Calculated properties

With HSE06@PBE, we obtain for In₃TeSeS (Cm, #8) a calculated VBM–CBM gap of 0.84 eV.
Calculations on BaAg₂HfO₄ (C2/m, #12) with HSE06@PBE yield a calculated VBM–CBM gap of 3.26 eV.
Calculations on a (0001)-oriented InCu₃O₂ surface (R3̄m, #166) (slab thickness = 13.0 Å) with PBEsol yield a calculated VBM–CBM gap of 0.23 eV.
Calculations on the (100) surface of SiGe (Ama2) (7.8 Å film, hydrogen-capped) with r2SCAN yield a calculated VBM–CBM gap of 1.39 eV. Measurements on Si0.5Ge0.5 (alloy, amorphous) find an optical gap of 1.45 eV (film, hydrogenated a-Si,Ge:H, about 50 at.% Ge, glow discharge, Tauc plot).
Calculations on a (001)-oriented GaNbSi₂ surface (P2₁, #4) (slab thickness = 5.0 Å) with PBEsol yield a calculated VBM–CBM gap of 0.00 eV.
Calculations on a (010)-oriented In₂AlP₂Sb surface (Imm2, #44) (slab thickness = 8.6 Å) with r2SCAN+D4 yield a calculated VBM–CBM gap of 0.85 eV.
With PBE, we obtain for In₃AlGaN₂Sb₃ (Cm, #8) a calculated VBM–CBM gap of 0.00 eV.
Calculations on BaSrMgWO₆ (F4̄3m, #216) with HSE06@PBE yield a calculated VBM–CBM gap of 4.62 eV.